According to r2SCAN+rVV10, AgCdScI6 (#149) has a conduction-band density of states effective mass of 5.52 m_e, a lightest principal electron mass of 1.00 m_e, an effective electron mass m_n* in the direction of largest mass of 23.47 m_e, an energy separation to the next conduction band at the CBM of 0.39 eV, a valence-band DOS effective mass of 4.55 m_e and a smallest principal effective mass of holes of 1.09 m_e.